{"formula": "three-reactant thermal ALD of tungsten on the W(110) facet, with a WF₆ dose, then a HI dose, then a H₂ dose", "case": "doses: 10 Pa for 2 s then 100 Pa for 10 s then 100 Pa for 10 s, with 5 s purges", "xc": "a mean-field microkinetic model on optB88-vdW//rev-vdW-DF2 (worse than guessing on published processes)", "remark": "this model missed its lab check; no growth of W; that may be false, as this functional puts deposition too far uphill", "net W GPC at 100 °C [atoms/nm²]": 0.00, "net W GPC at 200 °C [atoms/nm²]": 0.035}